Computed values

- gallium(II) sulfide (GaS), ultrathin sheet, bilayer, parallel stacking, S over Ga: r²SCAN+D3(BJ) electron affinity 3.86 eV
- CuGaSeS (space group P$\bar{4}$), (2+2) SL: PBEsol calculated band gap 0.25 eV; vs experimental value: CuGaSeS (I-42d): optical gap 1.92 eV (absorption)
- vanadium ditelluride (VTe$_{2}$), ultrathin sheet, 180°-twisted bilayer with Te in the hollow position: rev-vdW-DF2 lattice constant a 3.586 Å, mean distance to the nearest neighbour 2.701 Å, height between the outermost atoms 10.19 Å, spacing of the two layers' centres 6.695 Å
- In$_{3}$GaAl$_{2}$Sb$_{6}$ (space group P$\bar{4}$m2): PBEsol volume 31.7 Å³ per atom
- Ga2TeSe, sheet, two layers, parallel, Te over Se: HSE06@PBE (remark: doubtful) electron affinity 4.21 eV
- ordered TaSi$_{0.75}$Ge$_{0.25}$ (space group Pmmm): PET-MAD-S 1.6 (machine-learned potential) shear modulus (Hill average) 89.07 GPa, Young's modulus (Hill average) 227.9 GPa, highest zone-centre vibration of the computed cell 426.2 cm⁻¹
- HgZnTeSe (space group R3m): PBEsol formation energy -0.29 eV per atom
- ZrTiMo$_{2}$N$_{4}$ (space group Pmm2), (1+1) SL: PET-MAD-S 1.6 (machine-learned potential) shear modulus (Hill average) 159.1 GPa, Young's modulus (Hill average) 392.2 GPa
- GST124 (GeSb$_{2}$Te$_{4}$), ultrathin sheet: rev-vdW-DF2 formation energy -0.06 eV per atom
- WSe2, sheet, two layers, turned 180°, Se over Se: rev-vdW-DF2 binding energy of the two layers 0.236 J/m²
- boron nitride (BN), ultrathin sheet, 180°-twisted bilayer with N in the hollow position: HSE06 (remark: doubtful: the step to a band edge, which was taken from another method's bands, may not hold here) calculated band gap 5.45 eV
- Sn$_{2}$Ge$_{2}$SSe$_{3}$ (space group Pm), (2+2) SL: TASK (remark: doubtful) electron effective mass 0.35 electron masses
- antiperovskite ZnCCo$_{3}$: PBE density of states within about 0.4 eV of the Fermi level 0.928 states/eV per atom, spin polarisation near the Fermi level -28.72 %, largest spin moment on one atom 0.397 μB
- KLaTiRuO$_{6}$ (space group P4/mmm), (2+2) SL: PBEsol (remark: doubtful) magnetic moment 0.16 μB per atom
- NiAgCu$_{2}$Al$_{2}$ (space group P4mm), (1+1) SL: MACE-MPA-0 (machine-learned potential) bulk modulus 115 GPa
- Al4SbAs3 (space group P3m1): MS2 (remark: doubtful: it includes the strain energy of another functional's geometry) formation energy -0.47 eV per atom
- tungsten ditelluride (WTe$_{2}$), ultrathin sheet: r2SCAN calculated band gap 1.19 eV
- Mo$_{2}$Ni$_{2}$Cu$_{2}$AlIr (space group Pmmm), (1+1) SL: r2SCAN density of states within about 0.4 eV of the Fermi level 0.929 states/eV per atom
- ordered In$_{0.5}$Ga$_{0.5}$Se, ultrathin sheet, double layer, interlayer rotation 180°, Se–Se eclipsed across the interface: r²SCAN+rVV10 (remark: doubtful) ionization energy 6.16 eV
- MgCdZn$_{2}$S$_{3}$Te (space group Pmm2), (1+1) SL: PBE hole mass (harmonic mean over directions) 0.522 m_e
- YBiO$_{2}$Cl$_{2}$ (space group Pmm2), (3+3) SL: LDA mean distance from Bi to its 4 nearest neighbours 2.267 Å
- Be2Fe2CoNiSi2 (space group P-4m2), 2 + 2 superlattice: PBEsol volume 9.5 Å³ per atom
- WMoS$_{2}$TeSe (space group P3m1), (2+2) SL: PBE+D3(BJ) (remark: doubtful: the gap is so narrow that the bands may be inverted) electron effective mass 0.67 electron masses
- Ga2Al2SiCO2 (space group P3m1), 2 + 2 superlattice: PW91 density of states within about 0.4 eV of the Fermi level 0.238 states/eV per atom